First-principles data

When substitutional silver on the yttrium site (Ag_Y) in YAl₃N₄ (Cm, #8) (chemically ordered alloy) is calculated with r2SCAN with HSE06 band edges, the ZPL of the conduction-band-to-defect transition (initial charge state 0) is 2.06 eV, the E_rel (e⁻ capture at q = 0) is 0.46 eV, the mean energy of the phonons coupled to electron capture by a center of charge 0 is 71 meV, the S (Huang–Rhys, lower bound) for e⁻ capture at q = 0 is 6.5, the classical electron capture barrier for charge state 0 is 1.38 eV and the luminescence band width at 300 K for capture of an electron by the defect with charge 0 is 0.46 eV.

When a gold interstitial (Auᵢ) in rhombohedral YOF (R3̄m, #166) is calculated with r2SCAN with HSE06 band edges (remark: a lower state may be missing; the guest may have taken a host atom's site), the ZPL for capture of a valence-band hole (initial charge state -1) is 3.83 eV, the Franck–Condon shift for hole capture at charge -1 is 1.94 eV and the emission FWHM at 300 K for hole capture in charge state -1 is 0.78 eV.